encounter complex of PtCl2(CO)2 and CH3C(O)OH in the gas-phase protolysis yielding Pt(CH3C(O)O)Cl(CO)2 and HCl, singlet spin state by ωB97X-D3(BJ) -> d(Pt–Cl) for the bond broken by the reaction 2.30 Å, Mayer bond order (MBO) of the Pt–Cl bond cleaved during the reaction 0.73, d(H–O) for the bond broken by the reaction 0.98 Å, Mayer bond order (MBO) of the H–O bond cleaved during the reaction 0.91, Pt-O bond distance (bond that forms during the reaction) 3.20 Å, Pt-O MBO (bond formed on reaction) 0.04